Simulation summary

compound & symmetry & method & conduction-band effective mass [m₀] \\
\hline
Sn3CdO4 & P4mm & rVV10 & 1.03 \\